Formula	Space group	System	Theory	Remark	Result
V_O near the interface of m-HfO2 (001) over amorphous SiO2	-	site bonded to 3 Hf atoms, 3.5 Å on the monoclinic HfO2 side of interface 2	HSE06	one site in one model	net spin moment, q = -2 0.00 Bohr magnetons; minimum Hf–Hf distance across the vacancy (q = -2) 3.06 Å
Pca2₁ ZrO2 with 12.5% Gd on cation sites, compensated by vacancies on 3.12% of O sites	-	(111) film, biaxial strain ε = +2%, one quasi-random cation arrangement in a Zr28Gd4O62 cell	PBEsol	not checked against measurements; the polar phase is strongly distorted; a more distorted form of the stress-free polar phase is lower	average high-frequency dielectric constant ε∞ 5.30
Hf2Si (dihafnium silicide)	I4/mcm	single Hf self-diffusion hop by the vacancy mechanism, 3.11 Å hop along (0.19, -0.19, -0.5) in fractional coordinates	r2SCAN	not checked against measurements	activation barrier for the jump 1.93 eV
amorphous Al2O3 with a surface OH density of 7.2 nm⁻²	-	N atom (bonded to 2 H and N; donating an H bond to O) of intact adsorbed N2H4, surface concentration Γ = 0.90 nm⁻²	HSE06 ΔSCF on r²SCAN+rVV10 geometries	not checked against measurements; one small patch, and a learned potential made the glass; the surface is metastable, as it has a lower form	N 1s core-level shift with respect to N bound to 2 H and another N in gaseous N2H4 0.33 eV